r²SCAN predicts that the (111) surface of EuPdH3 (Pm-3m) (ending in half a plane of Pd over EuH3) has a surface energy of 0.96 J/m².